## dried amorphous SiO2, with strained, exposed Si and 1.4 free OH per nm², C atom (bonded to 2 H, N and C) of intact adsorbed (3-aminopropyl)triethoxysilane, coverage 0.69 per nm²
r2SCAN ΔSCF on r2SCAN+rVV10 geometries results
remark: not checked against measurements; one small patch, and a learned potential made the glass; the surface is metastable, as it has a lower form
core-level C 1s binding-energy shift (relative to C bonded to 2 H, N and C in gaseous APTES): 1.42 eV
initial-state part of the C 1s shift (relative to C bonded to 2 H, N and C in gaseous APTES): 2.15 eV
final-state (screening) part of the C 1s shift (relative to C bonded to 2 H, N and C in gaseous APTES): -0.73 eV

## bare monoclinic HfO2(001), C atom (bonded to 2 F and C) of intact adsorbed hexafluorobutadiene, coverage 0.95 per nm²
PBEsol ΔSCF on r2SCAN+rVV10 geometries results
remark: not checked against measurements; the surface is metastable, as it has a lower form; at best metastable, as a reacted form is lower; a bond of the surface opens
ΔEB(C 1s) relative to C coordinated by 2 F and one C in C4F6 gas: -0.73 eV